As measured, ZnTe (F-43m) has a formation enthalpy of -120 kJ/mol (zincblende (B3), 298 K). r²SCAN gives ZnTe (F-43m) an E_form of -0.6 eV atom⁻¹.

r²SCAN gives Y2AsS (#166) an E_form of -2.1 eV atom⁻¹.